Simulation summary

hydroxylated α-Al2O3 (0001) facet with bridge-bonded OH at a surface concentration of 15.3/nm², surface O atom (bonded to H and Al, and to B of the adsorbate; donating an H bond to O; 0.6 Å above the adsorbate-free surface's top heavy atom) beside intact adsorbed BBr3, coverage 0.73 per nm² / r2SCAN ΔSCF on r2SCAN+rVV10 geometries (remark: its lab check passed, but had no case like this; a bond of the surface opens) / O 1s BE (vs. E_vac of the adsorbate-free surface, one-point calibration to experiment) 536.90 eV / O 1s binding energy shift relative to the substrate peak 2.66 eV / O 1s core-level shift excluding final-state screening, relative to the same line of the substrate 2.31 eV / O 1s final-state shift vs. the substrate line 0.35 eV
SiO2(101) (α-cristobalite, single SiOH: 4.9 nm⁻²), surface O atom (bonded to H and Si, and to Ru of the adsorbate; level with the adsorbate-free surface's top heavy atom) beside the adsorbed product of the step O-Ru(C5H5)(CO)2* + H2O → O-Ru(OH)(CO)2* + CpH (earlier: RuCpEt(CO)2 binds at O-H and loses Et as C2H6), coverage 0.61 per nm² / HSE06 ΔSCF on r2SCAN+rVV10 geometries (remark: its lab check passed, but had no case like this; the product may have lower forms) / O 1s BE (vs. E_vac of the adsorbate-free surface, one-point calibration to experiment) 539.54 eV / O 1s binding energy shift relative to the substrate peak 1.59 eV
bare monoclinic HfO2(-111), surface O atom (bonded to 2 Hf, and to W of the adsorbate; level with the adsorbate-free surface's top heavy atom) beside intact adsorbed WF6, coverage 0.76 per nm² / HSE06 ΔSCF on r2SCAN+rVV10 geometries (remark: its lab check passed, but had no case like this; at best metastable, as a reacted form is lower) / O 1s BE (vs. E_vac of the adsorbate-free surface, one-point calibration to experiment) 536.80 eV / O 1s binding energy shift relative to the substrate peak 1.31 eV